Within r2SCAN, the diamond-cubic germanium(111) surface (hydrogen-terminated film, 9.8 Å thick) is found to have a VBM depth below vacuum of 4.65 eV. the CuZn(11-20) surface [R-3m, #166] (6.6 Å thin film) was studied in PBE, where its workfunction equals 4.25 eV. In experiments on GaSe (phase not stated), the electron affinity is 3.35 eV. An isolated sheet of 2H ε-gallium(II) selenide (4L) was studied in LDA, where its electron affinity χ equals 4.19 eV. An isolated sheet of PbSiCS [R3m, #160] (1L nanosheet) was studied in revPBE+D3(BJ)+SOC (remark: doubtful), where its electron affinity χ equals 3.73 eV. Within revTPSS, the RhTaO<sub>4</sub>(110) surface [I4<sub>1</sub>md, #109] (9.5 Å thin film) is found to have an electron affinity χ of 5.83 eV. Within LDA, ordered Ta<sub>0.6</sub>Nb<sub>0.4</sub>C [Immm, #71] is found to have a calculated band gap of 0.00 eV. A sheet of WVSe2S2 was studied in PW91 (remark: doubtful), where its workfunction equals 5.60 eV. the CaCu<sub>2</sub>Si<sub>2</sub>(100) surface [I4/mmm, #139] (4.1 Å thin film) was studied in LDA (remark: doubtful: it includes the strain energy of another functional's geometry), where its specific surface energy equals 1.39 J m-2.